First-principles data

Formula	Space group	Case	Functional	Remark	Result
IrS4	P2_1/c, monoclinic	at a temperature of 600 K	r²SCAN+rVV10	-	heat-carrier mean free path (median) 51 nm; median group velocity of heat-carrying phonons 2.9 km s⁻¹; median lifetime of the phonons responsible for heat conduction 17 ps
Al2SnSe4	Cccm, orthorhombic	-	r²SCAN and r²SCAN+rVV10	has imaginary modes	high-frequency dielectric constant 8.30; refractive index 2.88; birefringence 0.248; electronic zero-frequency reflectivity R(0) 0.235; electronic polarizability αe 30.1 Å³ per formula unit; ωLO,max 410 cm⁻¹
W3Se2S4	P3m1	-	r²SCAN+rVV10	-	% change in a per 1% change in cell volume 0.10; percent c-axis strain at 1% volumetric strain 0.80
AgIn5Se8	P-42m, tetragonal	-	HSE06+SOC	-	undoped a-axis Seebeck coefficient at 900 K -411 μV/K; intrinsic Seebeck coefficient along the c axis at 900 K -646 μV/K
Ba2FeTaO6	Fm-3m, cubic	at a temperature of 300 K	r²SCAN+U	-	cutoff frequency for 50% of the phonon heat transport in 100 nm grains 119 cm⁻¹; cutoff frequency for 90% of the phonon heat transport in 100 nm grains 330 cm⁻¹
rhombohedral B4C	-	-	r2SCAN	-	mean vibrational wavenumber of the B sublattice 739 cm⁻¹; mean vibrational wavenumber of the C sublattice 786 cm⁻¹
LiNd2HO3	Immm, orthorhombic	at a temperature of 300 K	r2SCAN	-	cutoff frequency for 50% of the phonon heat transport in 100 nm grains 108 cm⁻¹; cutoff frequency for 90% of the phonon heat transport in 100 nm grains 466 cm⁻¹
ordered WSe1.5S0.5	P-6m2, hexagonal	-	r²SCAN and r²SCAN+rVV10	-	static k value 11.6
AgCuGa2Te2Se2	C2	electrons	HSE06+SOC	-	maximum S²σ/τ at 300 K for abs(S) ≥ 100 μV/K 1.3 ×10¹⁰ W/(m K² s); maximum S²σ/τ at 600 K for abs(S) ≥ 100 μV/K 3.5 ×10¹⁰ W/(m K² s); maximum S²σ/τ at 900 K for abs(S) ≥ 100 μV/K 12 ×10¹⁰ W/(m K² s)
LaZrF7	P21	-	r2SCAN	-	mean vibrational wavenumber of the La sublattice 146 cm⁻¹; mean vibrational wavenumber of the Zr sublattice 246 cm⁻¹; mean vibrational wavenumber of the F sublattice 256 cm⁻¹
AgMgInSe3	Cm, monoclinic	-	r²SCAN+rVV10	-	mean vibrational wavenumber of the Ag sublattice 73 cm⁻¹; mean vibrational wavenumber of the Mg sublattice 248 cm⁻¹; mean vibrational wavenumber of the In sublattice 123 cm⁻¹; mean vibrational wavenumber of the Se sublattice 143 cm⁻¹
BaB6	Pm-3m, cubic	mobile electrons	HSE06+SOC	-	peak thermoelectric power factor per relaxation time at 300 K 6.9 ×10¹⁰ W/(m K² s); peak thermoelectric power factor per relaxation time at 600 K 19 ×10¹⁰ W/(m K² s); peak thermoelectric power factor per relaxation time at 900 K 34 ×10¹⁰ W/(m K² s)
BiSe2	C2/m	-	r²SCAN+SOC	The undoped crystal's own electrons and holes change the coefficient by 10 μV/K or more up to 10¹⁸ per cm³ at 600 K and up to 10¹⁹ at 900 K, and the second set's often at heavier doping and lower temperature too. Those values hang on the gap, and on giving electrons and holes the same relaxation time. r2SCAN usually makes a gap too narrow. HSE06 gives these bands a gap of 0.70 eV	undoped thermopower S at 300 K with relaxation time inversely proportional to the DOS -621 μV/K; undoped thermopower S at 600 K with relaxation time inversely proportional to the DOS -287 μV/K; undoped thermopower S at 900 K with relaxation time inversely proportional to the DOS -157 μV/K
ordered BaSe1.5S0.5	P1, triclinic	-	r²SCAN+rVV10	-	one-dimensional r.m.s. amplitude of vibration of barium atoms at 298 K 0.125 angstrom; one-dimensional r.m.s. amplitude of vibration of selenium atoms at 298 K 0.135 angstrom; one-dimensional r.m.s. amplitude of vibration of sulfur atoms at 298 K 0.138 angstrom
BiGa2Se4	P4/nnc	at 300 K	r²SCAN+rVV10	-	frequency ω at which the normalized cumulative κL reaches 50% 27 cm⁻¹; frequency ω at which the normalized cumulative κL reaches 90% 114 cm⁻¹
AgAlTeSe	I212121	-	r²SCAN+rVV10 and r²SCAN	-	vibrational frequency with the highest IR intensity 336 cm⁻¹; integrated molar absorption coefficient of the strongest IR band 298 km/mol; total infrared intensity 958 km/mol; ωLO,max 368 cm⁻¹
Cu2ZnSnSeS3	P1, triclinic	mobile electrons	r²SCAN+SOC	The undoped crystal's own electrons and holes change the coefficient by 10 μV/K or more up to 10¹⁸ per cm³ at 600 K and up to 10¹⁹ at 900 K, and the second set's often at heavier doping and lower temperature too. Those values hang on the gap, and on giving electrons and holes the same relaxation time. r2SCAN usually makes a gap too narrow. HSE06 gives these bands a gap of 1.16 eV	absolute Seebeck coefficient S(T = 900 K) at doping level N = 1e+18 cm⁻³ -154 μV/K; absolute Seebeck coefficient S(T = 900 K) at doping level N = 1e+19 cm⁻³ -200 μV/K; absolute Seebeck coefficient S(T = 900 K) at doping level N = 1e+20 cm⁻³ -141 μV/K
SmPtP	P-6m2	-	r2SCAN	-	superconducting critical temperature Tc at μ* = 0.10 without 4f magnetic moments 0.86 K; superconducting critical temperature Tc at μ* = 0.16 without 4f magnetic moments 0.17 K
AuP	Imma	at 300 K	r2SCAN	-	lattice thermal conductivity 15 W/m·K; monoisotopic lattice thermal conductivity 15 W/m·K; κ_lat (grain size 100 nm) 7.9 W/m·K; lattice thermal diffusivity 9.2 mm²/s; constant-volume heat capacity 1.59 MJ/(m³ K); Cv-weighted anharmonic phonon linewidth as % of frequency 1.3
Zr4AlC2	Cmcm, orthorhombic	-	r2SCAN	-	superconducting gap Δ 0.025 meV; London penetration depth λL 68 nm; coherence length ξ 2500 nm; phonon-enhanced Sommerfeld coefficient 9.7 mJ/(K² mol of formula units); total density of states at EF (spin up + spin down) 0.44 per eV per atom; intraband plasma frequency Ωp 3.4 eV
LuOBr	P4/nmm, tetragonal	mobile electrons	r²SCAN+SOC	-	peak thermoelectric power factor per relaxation time at 300 K 7.4 ×10¹⁰ W/(m K² s); peak thermoelectric power factor per relaxation time at 600 K 23 ×10¹⁰ W/(m K² s); peak thermoelectric power factor per relaxation time at 900 K 43 ×10¹⁰ W/(m K² s)
BiTeSe	C2/m, monoclinic	-	r²SCAN and r²SCAN+rVV10	-	static k value 47.8
SrMgVF6	P-31c, trigonal	at a temperature of 300 K	r²SCAN+U	-	lattice thermal conductivity κL in the a direction 4.3 W/m·K; b-direction phonon thermal conductivity kph 4.3 W/m·K; c-axis lattice thermal conductivity 3.6 W/m·K
RuO2	P42/mnm	-	r2SCAN	-	square root of the c-axis mean-square displacement (MSD) of Ru at 298 K 0.044 angstrom; √⟨u_⊥c²⟩ of Ru at 298 K 0.050 angstrom; square root of the c-axis mean-square displacement (MSD) of O at 298 K 0.058 angstrom; √⟨u_⊥c²⟩ of O at 298 K 0.068 angstrom